{"formula": "gaseous Rh(SiH3)Cl2", "xc": "r2SCAN-D4//ωB97X-D3(BJ)", "energy of the singlet relative to the triplet [kJ/mol]": 27.0}
{"formula": "gaseous Ni(SiH3)Cl", "xc": "PBE0-D3(BJ)//ωB97X-D3(BJ)", "remark": "the singlet is spin-contaminated, so the true gap may be twice this", "energy of the singlet relative to the triplet [kJ/mol]": 30.7}
{"formula": "gaseous RhH(NH2)Cl3", "xc": "PBE0-D3(BJ)//ωB97X-D3(BJ)", "remark": "the singlet is spin-contaminated, so the true gap may be twice this; a species has a lower, rearranged form", "energy of the singlet relative to the triplet [kJ/mol]": 8.7}
{"formula": "gaseous Ni(EtCp)2", "xc": "ωB97M-V//ωB97X-D3(BJ)", "remark": "the singlet is spin-contaminated, so the true gap may be twice this", "energy of the singlet relative to the triplet [kJ/mol]": 42.8}
{"formula": "gaseous Ni(acnac)2", "case": "acnac: 4-methylamino-3-penten-2-onato", "xc": "ωB97M(2)//PBE0-D3(BJ)", "remark": "a ground state's spin is unsure", "energy of the singlet relative to the triplet [kJ/mol]": -43.6}
{"formula": "gaseous Mo(OHCH2O)(OH)F2", "xc": "PBE0-D3(BJ)//ωB97X-D3(BJ)", "remark": "the singlet is spin-contaminated, so the true gap may be twice this", "energy of the singlet relative to the triplet [kJ/mol]": 36.1}
{"formula": "gaseous RhCl2I", "xc": "r2SCAN-D4//ωB97X-D3(BJ)", "energy of the singlet relative to the triplet [kJ/mol]": 29.1}
{"formula": "gaseous Co(NH2)(CO)2", "xc": "PW6B95-D3(BJ)//ωB97X-D3(BJ)", "remark": "the singlet is spin-contaminated, so the true gap may be twice this; a ground state's spin is unsure", "energy of the singlet relative to the triplet [kJ/mol]": 17.5}
{"formula": "gaseous Co(N(CH3)2)(CO)3", "xc": "r2SCAN-D4//ωB97X-D3(BJ)", "remark": "a ground state's spin is unsure", "energy of the singlet relative to the triplet [kJ/mol]": -15.7}
{"formula": "gaseous Co(acac)(CO)2", "case": "acac: acetylacetonato", "xc": "ωB97M(2)//PBE0-D3(BJ)", "remark": "a ground state's spin is unsure", "energy of the singlet relative to the triplet [kJ/mol]": -108.4}
{"formula": "gaseous NiO(CO)3", "xc": "PW6B95-D3(BJ)//ωB97X-D3(BJ)", "remark": "the singlet is spin-contaminated, so the true gap may be twice this; a species has a lower, rearranged form", "energy of the singlet relative to the triplet [kJ/mol]": 35.9}
{"formula": "gaseous Ir(CH3)Cl2", "xc": "PW6B95-D3(BJ)//ωB97X-D3(BJ)", "remark": "the singlet is spin-contaminated, so the true gap may be twice this; strong spin-orbit coupling is left out", "energy of the singlet relative to the triplet [kJ/mol]": 25.4}
{"formula": "gaseous Mo((CH3)3CNH)Cl3", "xc": "PW6B95-D3(BJ)//ωB97X-D3(BJ)", "remark": "the singlet is spin-contaminated, so the true gap may be twice this", "energy of the singlet relative to the triplet [kJ/mol]": 26.6}
{"formula": "gaseous IrHCl4", "xc": "PBE0-D3(BJ)//ωB97X-D3(BJ)", "remark": "the singlet is spin-contaminated, so the true gap may be twice this; strong spin-orbit coupling is left out", "energy of the singlet relative to the triplet [kJ/mol]": 17.7}
{"formula": "gaseous NiH(tmeda)Cl", "case": "tmeda: tetramethylethylenediamine", "xc": "r2SCAN-D4//ωB97X-D3(BJ)", "remark": "a ground state's spin is unsure", "energy of the singlet relative to the triplet [kJ/mol]": -13.3}
{"formula": "gaseous Ir(EtCp)", "xc": "ωB97M-V//ωB97X-D3(BJ)", "remark": "strong spin-orbit coupling is left out", "energy of the singlet relative to the triplet [kJ/mol]": 31.9}
{"formula": "gaseous Mo(SiH3O)(OH)F2", "xc": "PW6B95-D3(BJ)//ωB97X-D3(BJ)", "remark": "the singlet is spin-contaminated, so the true gap may be twice this", "energy of the singlet relative to the triplet [kJ/mol]": 30.6}
{"formula": "gaseous Ir(SiH2Cl)Cl2", "xc": "r2SCAN-D4//ωB97X-D3(BJ)", "remark": "the singlet is spin-contaminated, so the true gap may be twice this; strong spin-orbit coupling is left out", "energy of the singlet relative to the triplet [kJ/mol]": 22.6}
{"formula": "gaseous W(CH3O)(OH)Cl2", "xc": "r2SCAN-D4//ωB97X-D3(BJ)", "remark": "strong spin-orbit coupling is left out", "energy of the singlet relative to the triplet [kJ/mol]": 14.9}